Simulation summary

When Si substituting for Ni at the Σ5 (210)[001] symmetric tilt grain boundary in CsCl-type NiAl (one solute atom per 0.73 nm²) is calculated with r²SCAN (remark: not checked against measurements), the segregation energy at the most stable site, relative to a substitutional site in bulk NiAl (negative = favorable segregation) is -1.37 eV.